crystal, system, functional, HSE06+G0W0 band gap with spin-orbit coupling [eV], conduction band edge spin splitting (HSE06+G0W0 with SOC) [eV], "energy of the lowest unoccupied d state above the CBM (G0W0 on HSE06, with SOC) [eV]"
K2NiF4-type MnRb₂F₄, start: HSE06, spin-polarised G0W0@HSE06 (with r2SCAN+U's spin-orbit coupling added), 7.34, 0.00, 2.28